DFT results

Within r²SCAN, VWO4 (P2_1/c) (FM) is found to have a total magnetic moment per atom of 0.5 μB per atom.

CoMnHf (Imma) was studied in LDA (remark: not the ground state), where its total magnetic moment per atom equals 0.2 μB per atom.

Within PBE, Al4PtRhMo2 (R-3m) (under 12 GPa) (remark: doubtful) is found to have a total magnetic moment per atom of 0.1 μB per atom.

Within PBE+U, V2CdF12 (I-42d) is found to have a total magnetic moment per atom of 0.0 μB per atom.

FeCsS2 (Immm) (+1.5% isotropic strain within the (001) plane) was studied in PBE, where its total magnetic moment per atom equals 0.0 μB per atom.

Within PBE, Co8FeCrNb2 (P6_3mc) is found to have a total magnetic moment per atom of 1.2 μB per atom.

Within PBEsol, FeMn2Te3 (R32) (-1.5% isotropic strain within the (0001) plane) is found to have a total magnetic moment per atom of 1.6 μB per atom.

Within HSE06, chromium disulfide (Fd-3m) (initial symmetry R-3m) is found to have a total magnetic moment per atom of 0.8 μB per atom.

Within rSCAN, Au2Mn (I4/mmm) (under biaxial strain of +2.4% in the (001) plane, other dimensions fixed) is found to have a total magnetic moment per atom of 1.4 μB per atom. Measurements on unstrained Au2Mn (I4/mmm) find a saturation moment per atom of 1.16 μB (in a saturating field, field-induced ferromagnetic state, above 20 kOe).

MoW2VS8 (P3m1) was studied in PBE+D3(BJ), where its total magnetic moment per atom equals 0.1 μB per atom.

MnGeCl6 (R3) was studied in r²SCAN, where its total magnetic moment per atom equals 0.6 μB per atom.

V3ZrN4 (Pm-3m) (constrained to the Hf3ZrN4 lattice) was studied in r²SCAN, where its total magnetic moment per atom equals 0.8 μB per atom.

LiHgFeF6 (P-31c) was studied in PBE+U, where its total magnetic moment per atom equals 0.0 μB per atom.

AlRuMnTa (F-43m) was studied in r²SCAN, where its total magnetic moment per atom equals 0.2 μB per atom.

BeCo (Pm-3m) was studied in r²SCAN, where its total magnetic moment per atom equals 0.3 μB per atom.

B2 FeCo (Pm-3m) was studied in r²SCAN, where its total magnetic moment per atom equals 2.4 μB per atom. In experiments on it, the saturation moment per atom is 2.5 μB (0 K).